{"compound": "W(110) + (2×1)-O(3-fold hollow) at θ = 1/2", "system": "reaction MoOCl4 → MoOCl3* + Cl*, supercell area of 1.13 nm²", "method": "r2SCAN+rVV10", "remark": "a structure isn't fully relaxed", "QTAIM charge of the reacting Mo atom at the transition state [e]": 1.48, "QTAIM charge of the reacting Cl atom at the transition state [e]": -0.52}
{"compound": "Ru(0001)-(2×2)-O (0.25 ML, hcp sites)", "system": "reaction MoCl5 → MoCl4* + Cl* at a full inhibitor layer of (dimethylamino)trimethylsilane (bound by SiMe3(NMe2) → SiC3H9* + C2H6N*; 1.1 per nm²), less one molecule per cell,, supercell area of 1.76 nm²", "method": "r2SCAN+rVV10", "remark": "an unconfirmed saddle; other bonds change too", "QTAIM charge of the reacting Mo atom at the transition state [e]": 1.60, "QTAIM charge of the reacting Cl atom at the transition state [e]": -0.49}
{"compound": "bare TiN(100) surface", "system": "reaction Mo(CO)6 → Mo(CO)5* + CO* at a full inhibitor layer of acetylacetone (enol) (bound by Hacac → C5H7O2* + ½ H2; 3.4 per nm²), less one molecule per cell,, supercell area of 1.78 nm²", "method": "r2SCAN+rVV10", "QTAIM charge of the reacting Mo atom at the transition state [e]": 1.40, "QTAIM charge of the reacting C atom at the transition state [e]": 0.65}
{"compound": "clean molybdenum (110) surface", "system": "reaction CoCp(CO)2 → C7H4CoO2* + H* (by C-H scission; CoCp(CO)2 = dicarbonyl(cyclopentadienyl)cobalt), supercell area of 1.12 nm²", "method": "r2SCAN+rVV10", "QTAIM charge of the reacting Mo atom at the transition state [e]": 0.26, "QTAIM charge of the reacting C atom at the transition state [e]": -0.34, "QTAIM charge of the reacting H atom at the transition state [e]": -0.12}